Task: estimate the RPBE result for calcium–silicon divacancy in CaSi [Cmcm, orthorhombic] (remark: the same calculation in r2SCAN missed its lab check on diffusion in compounds; uses lower magnetic states in which it wasn't relaxed).
Answer: migration energy along the c axis 1.19 eV and activation energy for diffusion along c (formation + migration), stoichiometric crystal at 300 °C 3.07 eV

Q: What does rev-vdW-DF2 give for surface-bound SiOH on (101̄1)-oriented hexagonal MoSi₂ with silicon termination?
A: The adsorbate net charge from Bader charge analysis is 0.05 e, the adsorption-induced work function change at a coverage of one adsorbate per 1.07 nm² is -0.21 eV and the maximum harmonic vibrational wavenumber of the adsorbate is 3677 1/cm.

Task: estimate the r2SCAN+rVV10//rev-vdW-DF2 result for the reaction Ir(Me-amd)(CO)2* + O* → Ir(Me-amd)(CO)* + CO2* on Ir(111) (Me-amd: N,N'-dimethylacetamidinate) (remark: the same calculation in rev-vdW-DF2 missed its lab check).
Answer: activation energy relative to the separately adsorbed reactants 1.52 eV

Task: estimate the HSE06 ΔSCF on r2SCAN geometries result for a metal with a share of the trapped electrons at interstitial H (charge -1; with two electrons trapped on metals) in amorphous mixed oxide of indium, gallium and zinc in the atomic proportions 1:2:1 (remark: not checked against measurements; a learned potential made the glass; without the cell's charged background, about 0.2 eV higher per unit of positive charge; some sites may ionize in a larger cell; most sites include a lasting rearrangement of the glass; most sites are probably less stable than at charge +1).
Answer: mean In 3d core-level binding-energy shift over the 5 sites bonded to 3 O (relative to the In mean in the defect-free film) -0.31 eV and mean In 3d core-level binding-energy shift over the 7 sites bonded to 4 O (relative to the In mean in the defect-free film) -0.58 eV

Task: estimate the LAK on r2SCAN geometries result for a Zn atom (neighbours O at 1.91, 1.97, 1.99 and 2.04 Å; nearest metal Zn at 3.06 Å; 2.42 Å from the defect) at interstitial H (charge +1; as a hydroxyl; nearest metals Ga at 2.3 Å, Zn at 2.4 Å, Ga at 2.7 Å, Zn at 2.9 Å and Ga at 3.6 Å) in amorphous mixed oxide of indium, gallium and zinc in the atomic proportions 1:1:2 (remark: such values missed their lab check; a learned potential made the glass).
Answer: ⁶⁷Zn NQCC (C_Q) -14.9 MHz and η (EFG) 0.75

Task: estimate the PBEsol on HSE06 geometries result for the Ge–Cr complex (Ge_Si–Crᵢ) in Si-I (charge +1, spin 5/2, about C2v symmetry, nucleus: Ge with 4 Si at 2.39 to 2.47 Å and 1 Cr at 2.78 Å, part of the defect, 2.78 Å from the atom with the most spin).
Answer: atomic spin population (Voronoi partitioning) 0.063 electrons

Task: estimate the r2SCAN+rVV10 with HSE06 band edges result for a Ti interstitial defect in zinc blende InP [F4̄3m, cubic] (under the most favourable growth conditions for the dopant, Δμ_Ti = -1.98 eV relative to the elemental phase) (remark: a lower state may be missing; not checked against measurements).
Answer: formation energy in the +2 charge state with the Fermi level at the valence band maximum 1.50 eV, formation energy in the +1 charge state with the Fermi level at the valence band maximum 2.64 eV and formation energy with the Fermi level at midgap 2.91 eV

Q: What does LAK on r2SCAN geometries give for a Ga atom (with a share of the trapped electrons; neighbours O at 1.95, 1.97 and 1.98 Å; nearest metal Ga at 2.46 Å; 2.45 Å from the defect) at an O vacancy holding one H (charge -1; as H on metal; the missing O was bonded to 3 Ga; nearest metals Ga at 1.7 Å, Ga at 1.8 Å, Ga at 2.5 Å, Ga at 3.0 Å and Ga at 3.7 Å) in amorphous Ga2O3 (remark: such values missed their lab check; a learned potential made the glass; metals trap two of the electrons, and in HSE06 such forms are almost never as stable as charge +1)?
A: The nuclear quadrupole coupling constant C_Q of ⁷¹Ga is 25.7 MHz and the η (EFG) is 0.42.

Q: What does B2GP-PLYP-D3(BJ)//ωB97X-D3(BJ) give for the gas-phase dissociation TeMeCl → TeCl + CH3 (remark: not checked against measurements)?
A: The BDE at 0 K is 2.17 eV.

Task: estimate the optB88-vdW//r2SCAN+rVV10 result for the reaction [C5HF6O2]* + MoO2Cl2 → Cl* + [C5HF6O2]MoO2Cl* at a full inhibitor layer of hexafluoroacetylacetone (enol) (bound by Hhfac → C5HO2F6* + ½ H2; 2.8 per nm²) on bare TiN(100) surface (surface cell area 1.78 nm²) (remark: not checked against measurements; its electronic state is in doubt).
Answer: energy of the transition state with respect to the separated reactants 2.04 eV and barrier height measured from the adsorbed state 2.49 eV

Task: estimate the scalar-relativistic ωB97M-V result for the isolated neutral Na–Rh diatomic system (lowest-lying state found, classical elastic scattering, repulsive part of the interaction, vs. relative kinetic energy) (remark: not checked against measurements).
Answer: elastic momentum-transfer cross section Qm at 100 eV 3.34 Å², elastic momentum-transfer cross section Qm at 300 eV 1.98 Å², elastic momentum-transfer cross section Qm at 1000 eV 0.983 Å² and elastic momentum-transfer cross section Qm at 3000 eV 0.466 Å²

Q: What does r2SCAN+rVV10 give for the reaction H2S(g) → SH* + H* (dissociative adsorption) at the two atoms of one dimer (bare As and bare As) on clean GaAs(001)(2×4)-β2 (dimer in the top layer, surface cell of 2.55 nm²) (remark: the adsorbed state is at another site)?
A: The ZPE(adsorbed state before reaction) − ZPE(separated reactants) is 0.06 eV.

Task: estimate the optB88-vdW on rev-vdW-DF2 geometries result for an ordered monolayer of the sulfonic acid C12H26O3S (R-SO3H → RSO3* + ½ H2, R = dodecyl) on clean Ru(0001) (remark: not checked against measurements; a small difference, which magnifies errors).
Answer: ΔE per added molecule (3.17 → 3.97 molecules/nm², ΔE < 0 favorable) -3.6 eV and ΔE per added molecule (3.97 → 4.54 molecules/nm², ΔE < 0 favorable) -3.6 eV

Q: What does r2SCAN meta-GGA give for an O atom (bonded to 2 Ga and 1 Zn; to 1 Ga and 2 Zn without the defect; 3.75 Å from the defect) at interstitial H (charge +1; as a hydroxyl; nearest metals Ga at 2.4 Å, Ga at 2.6 Å, Ga at 2.6 Å, Ga at 2.8 Å and Ga at 3.4 Å) in amorphous Ga-Zn oxide (Ga:Zn = 5:1) (remark: such values missed their lab check; a learned potential made the glass; includes a lasting rearrangement of the glass)?
A: The ¹⁷O quadrupole coupling C_Q (eQV_zz/h) is 3.49 MHz and the η (EFG) is 0.19.

Q: What does HSE06-D3(BJ)//r2SCAN+rVV10 give for the reaction Ru(EtCp)* + H2 → RuH(EtCp)* + H* (with that H on an atom that held the fragment) on methylated amorphous SiO2 (a model of SiOCH), with 2.8 Si-CH3 and 1.4 OH per nm², carrying the product of O-H* + Ru(EtCp)(dmpd) → O-Ru(EtCp)* + Hdmpd (surface cell area 1.45 nm²) (remark: not checked against measurements; one patch of a glass that a learned potential made; the precursor's own reaction is doubtful; the slab may have a lower form)?
A: The barrier height measured from the adsorbed state is 0.94 eV, the energy of the transition state with respect to the separated reactants is 0.40 eV and the energy of the adsorbed products relative to the separated reactants is 0.29 eV.

Q: What does ωB97M-V//ωB97X-D3(BJ) give for gaseous InCl3(NHMe2) (name: trichloro(dimethylamine)indium)?
A: The contribution of chlorine 3p atomic orbitals to the molecular orbital that loses an electron on vertical ionization is 99 % and the rms radius of the hole orbital for vertical ionization is 2.3 Å.

Q: What does r2SCAN+rVV10 give for ferroelectric orthorhombic (Pca2_1) Hf₀.₅Zr₀.₅O₂(001) sandwiched between short-circuited Ta(001) electrodes (8 cation planes thick, ordered alloy, bcc Ta strained to fit the film, abrupt single-domain model, polarization counted from cubic fluorite, at the interface that the polarization points toward) (remark: not checked against measurements; the film reconstructed here)?
A: The areal number density of film O to electrode Ta contacts is 13.3 per nm², the min. contact length (film O to electrode Ta) is 2.05 Å, the mean contact distance between the film's oxygen and the electrode's tantalum atoms is 2.18 Å, the areal number density of film Zr to electrode Ta contacts is 17.0 per nm², the min. contact length (film Zr to electrode Ta) is 2.90 Å and the mean contact distance between the film's zirconium and the electrode's tantalum atoms is 3.51 Å.

Task: estimate the r2SCAN+SOC result for LiRuIn₂ [Fm3̄m, cubic] (remark: not checked against measurements).
Answer: electron-phonon coupling strength λ 0.351, transport lambda from the Eliashberg transport spectral function, 2∫α²_trF(ω)/ω dω 0.367 and Allen-Dynes logarithmic average phonon frequency 11.8 meV

Task: estimate the scalar-relativistic CCSD(T) result for an isolated pair of neutral Zn and Y atoms (lowest electronic state found, relative to the separate atoms) (remark: not checked against measurements).
Answer: interatomic potential energy U(r) at r = 0.9 Å 201.5 eV, interatomic potential energy U(r) at r = 1 Å 128.7 eV, interatomic potential energy U(r) at r = 1.1 Å 84.33 eV, interatomic potential energy U(r) at r = 1.2 Å 56.07 eV, interatomic potential energy U(r) at r = 1.3 Å 37.80 eV and interatomic potential energy U(r) at r = 1.4 Å 25.92 eV

Q: What does r2SCAN + Boltzmann transport with a constant relaxation time give for L21 Cu₂TiIn (DFT-r2SCAN optimised crystal structure) (remark: this method missed its lab check on Hall coefficients for a constant mean free path)?
A: The normal Hall coefficient at 295 K (low field, negative for n-type conduction) is -2.34 ×10⁻¹⁰ m³/C.

Task: estimate the ωB97M-V/SMD//B3LYP-D4 result for aqueous-phase Si(NH₂)(OH)₂-NH₂ (before the bond indicated by the dash is attacked).
Answer: WBI of the Si–N bond to the leaving group 0.83, intrinsic atomic orbital (IAO) charge on the Si center 1.85 e, IAO partial charge of the leaving nitrogen atom -1.07 e, ε_HOMO -9.861 eV and lowest unoccupied molecular orbital (LUMO) energy (state may be diffuse) 0.706 eV

Q: What does LAK on r2SCAN geometries give for an O atom (bonded to 3 Ga and 1 Zn; to 2 Ga and 1 Zn without the defect; 2.57 Å from the defect) at an O vacancy holding one H (charge +1; as H on metal; the missing O was bonded to 1 Ga and 2 Zn; nearest metals Zn at 1.9 Å, Zn at 2.1 Å, Ga at 2.1 Å, Zn at 2.8 Å and In at 3.3 Å) in amorphous-phase InGaZnO₄ (remark: such values missed their lab check; a learned potential made the glass; includes a lasting rearrangement of the glass)?
A: The ¹⁷O quadrupole coupling C_Q (eQV_zz/h) is 2.42 MHz.

Q: What does r2SCAN meta-GGA give for Si₃N₄ [P6₃/m, hexagonal] (β-Si₃N₄ type, [0001] tension, other stress components relaxed)?
A: The volume change at 15% tensile strain is 8.4 %, the volume change at 17.5% tensile strain is 9.5 %, the volume change at 20% tensile strain is 10.2 %, the volume change at 22.5% tensile strain is 10.6 %, the volume change at 25% tensile strain is 10.5 % and the volume change at 26.2% tensile strain is 9.6 %.

Q: What does PBEsol on r2SCAN+rVV10 geometries give for a polar o-phase (Pca21) ZrO₂ (101) film with 8 layers of metal ions and vacuum on both sides (polarization along c, H₂O adsorbed on both sides, 1 per side per 37 Å² surface cell) (remark: the same calculation in r2SCAN+rVV10 missed its lab check; includes the effect of the field from its faces' net charge; it may have no barrier to the lower form; only metastable)?
A: The E_ads per H₂O on the clean slab (negative if exothermic) is -1.801 eV.